SrBa<sub>2</sub>TeO<sub>6</sub> (space group R-3, No. 148) by r²SCAN -> formation energy -2.58 eV/atom
ZrNi<sub>2</sub>Te<sub>3</sub> (space group P2<sub>1</sub>/m, No. 11) by r2SCAN+rVV10 -> formation energy -0.59 eV/atom
Al<sub>3</sub>AuHf<sub>2</sub> (space group P6<sub>3</sub>/mmc, No. 194), no spin by r²SCAN -> formation energy -0.59 eV/atom
RbCsSe (space group P4/nmm, No. 129) by r2SCAN+rVV10 -> formation energy -1.28 eV/atom
Hf2Cu2Ga3 (space group Cmmm) by r²SCAN -> formation energy -0.34 eV/atom
Gd4N2Se3 (space group C2/m) by r²SCAN -> formation energy -2.05 eV/atom
Ba2PtGa (space group R3m) by optB86b-vdW -> formation energy -0.65 eV/atom
C<sub>6</sub>H<sub>4</sub>B<sub>2</sub>O<sub>4</sub> (space group Pbca, No. 61) by r2SCAN+rVV10 -> formation energy -0.63 eV/atom
LuScSiO5 (space group C2/c) by r²SCAN -> formation energy -3.56 eV/atom
CoHfGe (space group Pnma, No. 62) by r²SCAN -> formation energy -0.64 eV/atom
Pb7Bi (space group Fm-3m) by r2SCAN+rVV10 -> formation energy 0.01 eV/atom
GeAs2Se4 (space group R-3m) by vdW-DF-cx -> formation energy -0.16 eV/atom